(010)-oriented HfSc5N5 surface (C2/m) by r²SCAN → E_surf 1.38 J m-2
(10-1)-oriented Sn6Se5 surface (C2/m) by r2SCAN+rVV10 → E_surf 0.20 J m-2
(112)-oriented FeBa2TlO5 surface (Cmc21) by r2SCAN+U → E_surf 0.75 J m-2
(11-22)-oriented In3Ti10Sb3 surface (P-62m) by r²SCAN → E_surf 1.50 J m-2
(310)-oriented AlCo4Fe surface (C2/m) by r²SCAN → E_surf 2.32 J m-2
(110)-oriented Al2Zr3O surface (P4/mbm) by r²SCAN → E_surf 1.48 J m-2
(023)-oriented Pb2Fe13 surface (P-1) by r²SCAN → E_surf 1.54 J m-2
(211)-oriented Sr8P5I surface (I-4) by r2SCAN+rVV10 (remark: may be polar) → E_surf 0.79 J m-2